DFT results

| formula | symmetry | system | functional | remark | result |
|---|---|---|---|---|---|
| substitutional Zn at the Ir site 2.3 Å below the Al/Ir-terminated IrAl(110) surface | - | - | r2SCAN+rVV10 on rescaled rev-vdW-DF2 geometries | the same calculation in rev-vdW-DF2 missed its lab check on pure metals | formation energy of substitutional Zn on the Ir site (referenced to the elemental solids) 1.53 eV; solute segregation energy (zero at the corresponding site 4.4 Å deep, negative where this site is more stable) -0.60 eV |
| GaAs (001) (clean, c(4x4) beta reconstruction) | - | reaction Zn(CH3)2(g) → ZnCH3* + CH3* (dissociative adsorption) at the two atoms of one dimer (bare As and bare As), at the center dimer of a dimer block, 1.28 nm² supercell | r2SCAN+rVV10 | not checked against measurements; other bonds change too | reaction energy ΔE, separated reactants → product -1.15 eV |
| O vacancy in the vicinity of the a-In3GaZn2O8/a-HfO2 interface | - | layer: amorphous In3GaZn2O8, distance from interface 1: 2.9 Å, bonded atoms: 2 Ga + 2 In | TASK | one site in one model; a metastable level in HSE06; the glass itself may hold the carrier; a charge may be bound only by the small cell; the same calculation in HSE06 missed its lab check | (+1/0) charge transition level above the VBM of amorphous In3GaZn2O8 1.59 eV |
| reaction N(CH3)2* + NH3* → HN(CH3)2* + NH2* on N-terminated ε-TaN(10-11) | - | - | r2SCAN+rVV10//rev-vdW-DF2 | not checked against measurements | ΔE of reaction with adsorbates at infinite separation -0.37 eV |
| single ruthenium atom on the (0001) face of magnesium | - | - | transition-state theory on r2SCAN+rVV10 | this method missed its lab check on barriers; the adatom is metastable, as it's lower once it enters or rearranges the surface; a lower route may have been missed; functionals disagree on its spin; the prefactor is assumed, and may be tenfold off; only a scale, as the barrier is under 3 kT | exchange rate per path with a surface atom at 400 °C 1.3e+11 s⁻¹ |
| reaction Co(Cp)* → Co* + (Cp)* on Al/Co-terminated CoAl(110) | - | - | harmonic transition-state theory on optB88-vdW//rev-vdW-DF2 | the same calculation in rev-vdW-DF2 missed its lab check on barriers; a much lower path may exist; DFT didn't follow the whole path | base-10 logarithm of the forward reaction rate constant in s⁻¹ at 200 °C -1.6; base-10 logarithm of the forward reaction rate constant in s⁻¹ at 300 °C 0.9; base-10 logarithm of the forward reaction rate constant in s⁻¹ at 400 °C 2.6 |
| substitutional N at the O site in amorphous InGaZnO4 quenched at 270 K/ps | - | O site, defect-free cell: d(O–Ga) = 1.83 Å, d(O–Zn) = 2.02 Å, d(O–In) = 2.14, 2.21 Å | DD-PBE0 | a learned potential made the glass; not checked against measurements, and a related check on crystals missed; one site in one model | ΔE for filling V_O with ½N2 (q = 0 → -1, EF = E_CBM, negative if favorable) -0.62 eV; ΔE for filling V_O with ½N2 (q = +2 → -1, EF = E_CBM, negative if favorable) -1.85 eV |
| amorphous multicomponent oxide with In, Ga and Zn cations in a mole ratio of 10:1:1 | - | O atom (bonded to 2 In, 1 Ga and 1 Zn at 2.00 to 2.33 Å), pristine structure from quench run 1 | LAK on r2SCAN geometries | such values missed their lab check; a learned potential made the glass | ¹⁷O NMR quadrupolar coupling parameter C_Q 4.00 MHz |
| tetramethylethylenediamine adsorbed on α-cristobalite SiO2(101) with 4.9 single silanols per nm² | - | molecularly adsorbed at 0.61 per nm² | r2SCAN+rVV10 | - | minimum H-bond length, surface O-H···N (H···acceptor distance) 1.58 Å; largest C-N bond length change, adsorbed minus free molecule 0.013 Å |
| antipolar orthorhombic Pbca Hf0.5Zr0.5O2 with a gallium cation fraction of 12.5% and a compensating oxygen-vacancy concentration of 3.12% of O sites | - | fully relaxed Hf14Zr14Ga4O62 supercell, one special quasi-random structure | HSE06 on r2SCAN+rVV10 geometries | not checked against measurements | shift of the highest occupied level from its position in the polar Pca2_1 phase, using anion alignment 0.01 eV; conduction band edge relative to that of the polar Pca21 phase, with levels aligned at the anions 0.03 eV |
| copper (Cu) | Fm-3m | Al solute substituting for Cu at the 60° dislocation with Burgers vector 1/2⟨110⟩, b = 1/2⟨110⟩, ξ ∥ ⟨110⟩, (111) glide plane, defect repeated periodically every 7.6 Å along the line | r2SCAN on PBEsol geometries | this method missed its lab check | defect–dislocation binding energy, positive for attraction 0.10 eV |
| zircon-type hafnium silicate | - | Mo replacing Si | HSE06 | - | closest molybdenum–oxygen distance, charge state +2 1.73 Å; molybdenum displacement from the lattice site in the +2 charge state 0.00 Å; closest molybdenum–oxygen distance, charge state +1 1.78 Å; molybdenum displacement from the lattice site in the +1 charge state 0.00 Å; closest molybdenum–oxygen distance, charge state 0 1.84 Å; molybdenum displacement from the lattice site in the 0 charge state 0.00 Å |